DFT results

[DFT-r2SCAN] La5PtAg4 (P4/mmm): perceptual lightness L* = 77, color coordinate a* = -9, color parameter b* = 7, CIE 1976 a,b chroma = 11
[DFT-r2SCAN] Zn4Ba9N (I4/m, tetragonal): C16 = -0.9 GPa